Calculated properties

When the Zn_i defect in zircon (ZrSiO4) is calculated with HSE06 (remark: this charge state isn't settled), the nearest-neighbour Zn–O distance, charge state +2 is 1.90 angstrom, the nearest-neighbour Zn–O distance, charge state +1 is 1.94 angstrom, the nearest-neighbour Zn–O distance, charge state 0 is 2.00 angstrom, the nearest-neighbour Zn–O distance, charge state -1 is 2.02 angstrom and the nearest-neighbour Zn–O distance, charge state -2 is 1.92 angstrom.